Calculated properties

Q: What does PET-MAD (a learned potential, unrelaxed) give for In substituting for Si in atomic layer 1 of the interface between amorphous Hf$_{0.50}$Si$_{0.50}$ and Si (site 1, coordinated by 1 Hf and 4 Si, sample 4)?
A: The dopant segregation energy referenced to the bulk is -0.684 eV.

Task: estimate the r²SCAN (CP2K, on a learned potential's structure) result for the Cu Σ5(100) twist GB.
Answer: area-specific resistance 0.1516 fΩ m²

Q: What does BEEF-vdW (Quantum ESPRESSO) give for atomic oxygen on the Os monolayer supported on Ir/Ag(111)?
A: The E$_{ad}$ of O at 1/4 ML coverage is -3.51 eV, the O adsorption energy (θ = 1/4 → 1/2 ML) is -2.97 eV, the incremental adsorption energy of O from 1/2 to 1 ML coverage is -2.27 eV, the ΔWF at 1/4 ML coverage is 0.01 eV and the ω$_⊥$ of adsorbed O at θ = 1/4 ML is 572 cm-1.

Q: What does a tunnelling model on HSE06 with spin–orbit coupling give for Si$_{0.5}$Ge$_{0.5}$ contacted by amorphous Ti$_{0.50}$(Si,Ge)0.50 (sample 2) with Sb in place of Ge at site 3 of plane 4 (neighboring atoms: 1 Ge, 3 Si)?
A: The log10 of the specific contact resistivity in Ω·cm² is -9.42.

Task: estimate the r²SCAN (our DFT code, on a learned potential's structure, mesh ang: 48) result for a Σ19(331) Rh grain boundary with H at interstitial site 2 and Si at the tight substitutional site.
Answer: segregation energy normalized by the number of defects -0.0469 eV

Task: estimate the PET-MAD (a learned potential) result for Si diffusion via the O–Si⁴⁺–O path around site 32 in a-SiO$_2$ model E (∠Si–O–Si = 120° and 133°, strain ε = +2.0%).
Answer: energy difference for the hop (final minus initial) 0.256 eV and migration energy 0.967 eV

Q: What does kinetic Monte Carlo on the mean of r²SCAN and BEEF-vdW give for oxygen on Ru(0001), after 30 L of O2 at 200 K?
A: The O coverage is 0.78 ML.

Q: What does PET-MAD (a learned potential, free layers: 2, layers: 4) give for O$_2$ on a Ta(110)-supported Au monolayer at +8% strain with no preadsorbed species?
A: The O$_2$ dissociation activation energy E$_a$ is 0.00 eV and the dissociative chemisorption energy ΔE$_{diss}$ of O$_2$ is -7.86 eV.

Task: estimate the r²SCAN (our DFT code) result for O/Ti(0001).
Answer: E$_{ad}$ of O at 1/4 ML coverage -6.39 eV and ω$_⊥$ of adsorbed O at θ = 1/4 ML 468 cm-1

Task: estimate the a tunnelling model on r²SCAN (VASP, relaxed) result for P substituting for Si in the film (site 1, 2 Ge and 2 Si neighbors) of the amorphous Ti$_{0.50}$(Si,Ge)0.50/Si$_{0.5}$Ge$_{0.5}$ contact (sample 11).
Answer: log10 of the specific contact resistivity in Ω·cm² -8.95

Task: estimate the PET-MAD (a learned potential) result for the C jump between two O neighbors of Si⁴⁺ in amorphous SiO$_2$ (structure A, around site 79, Si-O-Si = 137° and 138°).
Answer: energy difference for the hop (final minus initial) 0.116 eV and migration energy 2.38 eV

Q: What does LDA (CP2K, on a learned potential's structure, transmission mesh ang: 130) give for a Σ17(530) grain boundary in Cu with substitutional S at the tight site?
A: The area-specific resistance is 0.4829 fΩ m².